compound & symmetry & case & method & remark & result \\
\hline
Pt15HfSe16 & No. 42 & - & r2SCAN meta-GGA & - & bulk modulus 105 GPa \\
Rb2CaF4 & No. 139 & - & r2SCAN+rVV10 & - & magnetic moment 0.00 μB/atom \\
Ca5DyFeTi5Si6O30 & P1 & - & r2SCAN+U & 4f levels left out & calculated band gap with spin-orbit coupling 2.78 eV \\
CuTaO3 & No. 63 & - & HSE06 hybrid DFT & - & magnetic moment 0.00 μB/atom \\
Mg2ZnTe3 & Cmc21 & - & HSE06 hybrid DFT & - & calculated band gap 3.02 eV \\
Sr6UO8 & No. 225 & - & r2SCAN meta-GGA & - & bulk modulus 87 GPa \\
Cu2ZnGeTe2S2 & No. 5 & - & r2SCAN+rVV10 & - & formation energy -0.33 eV/atom \\
rock-salt LaS & - & (100) slab & DFT (PBEsol) & - & surface energy 0.65 J/m2 \\
ε-Bi2O3 & Pccn & - & r2SCAN meta-GGA & - & electronic permittivity by r2SCAN 5.13 \\
Ti16SiC8As7 & No. 187 & - & r2SCAN meta-GGA & - & shear modulus 90 GPa; Young's modulus 231 GPa \\
Ca3PbSe4 & No. 47 & - & HSE06 hybrid DFT & - & calculated least direct gap 2.57 eV; calculated band gap with spin-orbit coupling 1.87 eV \\
ordered Sc0.5Al0.5N & No. 33 & - & the study of doping limits (r2SCAN, against HSE06's band edges) & - & n-type doping limit below the conduction-band bottom -0.25 eV; p-type doping limit above the valence-band top 0.60 eV; higher doping limit 0.60 eV \\